crystal, symmetry, case, method, remark, result
(1-102)-oriented α-Al2O3 with a hydroxylated surface (4.1 terminal and 4.1 bridging OH sites/nm²), -, "band of the O-H stretch of hydrogen-bonded OH bonded to three Al (4 modes per cell) at the reacting site before the step O-H* + HfCl4 → O-HfCl3* + HCl, in-plane cell area of 1.2 nm²", r²SCAN+rVV10, not checked against measurements, IR band intensity per simulation cell (electric field along the surface normal) 590 km/mol
"EtSH adsorbed on AlN(10-10), with one F on each top Al and one H on each top N", -, molecularly adsorbed at 1.08 per nm², r²SCAN+rVV10, -, "distortion energy of the surface on adsorption 0.05 eV; E_def(adsorbate) 0.01 eV; interaction term of the adsorption energy, with adsorbate and surface in their deformed geometries -0.73 eV; E_ads,nl (nonlocal dispersion part of the adsorption energy) -0.27 eV"
cubic MgO, "Fm-3m, no. 225", "arsenic atom occupying a magnesium lattice site (As_Mg), charge-neutral, 1 unpaired spin", r²SCAN + T-matrix, not checked against measurements; leaves out scattering by the defect's spin or reorientation, "f_res,min from the phonon scattering phase shifts, sharp or broad resonance 3.0 THz"
"amorphous SiO2 (OSiMe3: 2.1 nm⁻², OH: 2.1 nm⁻²)", -, "Br atom (bonded to Hf; Br-Hf 2.50 Å; one of 2 alike) of intact adsorbed HfBr4, areal coverage of 0.69 per square nanometer", r²SCAN ΔSCF on r²SCAN+rVV10 geometries, "not checked against measurements; one small patch, and a learned potential made the glass; the surface is metastable, as it has a lower form", Br 3d5/2 binding energy minus that of Br bonded to Hf in gaseous HfBr4 -2.42 eV; initial-state component of the Br 3d5/2 binding energy shift with respect to Br bound to Hf in gaseous HfBr4 -1.62 eV; final-state contribution to the Br 3d5/2 core-level shift relative to Br bonded to Hf in gas-phase HfBr4 -0.80 eV
gas-phase reaction Ti(CH3)Cl3 + HCOOH → Ti(HCOO)Cl3 + CH4, -, -, transition-state theory with Eckart tunneling on CCSD(T)//ωB97X-D3(BJ), "the same calculation in ωB97M-V missed its lab check on rates; its basis overbinds saddles with such heavy atoms, so the barrier is probably too low", log10 of the high-pressure-limit rate constant (cm³ molecule⁻¹ s⁻¹) at 100 °C -19.1; log10 of the high-pressure-limit rate constant (cm³ molecule⁻¹ s⁻¹) at 200 °C -18.3; log10 of the high-pressure-limit rate constant (cm³ molecule⁻¹ s⁻¹) at 300 °C -17.8; log10 of the high-pressure-limit rate constant (cm³ molecule⁻¹ s⁻¹) at 400 °C -17.4
conversion of adsorbed Cu(acac)2 into adsorbed Cu(acac) plus adsorbed acac on Al-terminated θ-CuAl2(001) covered beforehand with 2.7 C2H5 per nm², -, "1.83 nm² cell, acac: acetylacetonate", harmonic transition-state theory on r²SCAN+rVV10//rev-vdW-DF2, "the same calculation in rev-vdW-DF2 missed its lab check on clean surfaces' barriers; the surface itself rearranges; it may split as it lands; the saddle has no imaginary mode on a rigid slab; an earlier saddle may be higher; may be too fast, as any rise to the separated fragments isn't counted", log10(kf/s⁻¹) at 200 °C 6.0; log10(kf/s⁻¹) at 300 °C 7.2
Mo, Im-3m, "ordered alloy with P on 1 of 16 Mo sites, neutral Mo15P cell of symmetry Pm-3m, in tension along [100], other stresses relaxed", RPBE, -, true tensile stress σ at ε = 12.5% 21.7 GPa; true tensile stress σ at ε = 13.8% 21.5 GPa; true tensile stress σ at ε = 15% 20.5 GPa
2H-MoSe2, -, "bismuth atom occupying a molybdenum lattice site (Bi_Mo), optimal growth conditions for doping, Bi at -1.09 eV and Mo at -2.27 eV on a chemical-potential scale where the pure elements are 0", r²SCAN+rVV10 with HSE06 band edges, not checked against measurements, "E_f(q = +1, EF = E_VBM) 3.87 eV; E_f(q = 0, EF = E_VBM) 3.96 eV; E_f(q = -2, EF = E_VBM) 5.62 eV; E_f(q = -3, EF = E_VBM) 7.09 eV"
m-ZrO2, -, "sulfur atom occupying an oxygen lattice site (S_O), charge -1, spin 1/2, on the O site with 3 Zr at a mean 2.09 Å, about C1 symmetry, nucleus: O with 4 Zr at 2.14 to 2.23 Å, 2.17 Å from the atom with the most spin", r²SCAN on HSE06 geometries, in a test radical the isotropic part was over 25% off the all-electron value, ¹⁷O isotropic hyperfine coupling constant -0.52 MHz; ¹⁷O anisotropic hfi parameter (A∥ − a)/2 -2.35 MHz
zinc-blende InP, -, "carbon–oxygen complex (C_P–O_P), charge 0, Cs symmetry, atom: the defect's O, with 3 In as neighbours", r2SCAN, the structure may be metastable in r2SCAN, "largest wavenumber from the one-atom partial Hessian (rest of the lattice frozen) 379 cm⁻¹; middle principal Einstein frequency of the atom with the rest of the lattice held fixed 375 cm⁻¹; ν̃_E (softest axis, all other atoms fixed) 216 cm⁻¹"
As vacancy near the heterointerface of Al0.25Ga0.75As grown pseudomorphically on GaAs(001), -, "interface 1, 9.2 Å into GaAs, 4×Ga coordination", TASK, one site in one model; a metastable level in HSE06; the defect moves or rebonds away from this site; not converged with the cell's size; the same calculation in HSE06 missed its lab check, (-1/-2) charge transition level above the VBM of GaAs 1.00 eV; (-2/-3) charge transition level above the VBM of GaAs 0.57 eV
amorphous gallium-zinc oxide (1:1 Ga:Zn), -, "O atom (bonded to 1 Ga and 2 Zn at 1.80 to 1.97 Å), quenched sample no. 8, free of defects", r2SCAN, such values missed their lab check; a learned potential made the glass, ¹⁷O C_Q 4.85 MHz; quadrupolar asymmetry 0.51